| formula | space group | functional | max. long-lived d moment (PM state) [Bohr magnetons] | largest equal-time local magnetic moment of any d shell [Bohr magnetons] | QP mass enhancement |
|---|---|---|---|---|---|
| NbAu2 | I4/mmm | PBEsol+DMFT | 0.159 | 1.767 | 1.099 |
| Mg3Co2Ga | P4/mmm | PBEsol+DMFT | 0.484 | 1.373 | 1.896 |